Simulation summary

Formula; System; Theory; Remark; O K-edge absorption intensity at the top of peak 1 of 2 (as a cross section) [Mb]; Absolute height of the 2nd of 2 peaks in the oxygen K-edge absorption spectrum [Mb]
amorphous InGaZnO4 of low density (5.53 g/cm³); O atom (neighbours Zn at 1.89 Å (which has 4 O), In at 2.06 Å (6 O), In at 2.11 Å (6 O)), defect-free, quenched sample 8, 1 eV broadening, energy scale calibrated to ZnO's measured peak; LAK with a full core hole on r2SCAN geometries; "not checked against measurements; a learned potential made the glass"; 1.06; 0.78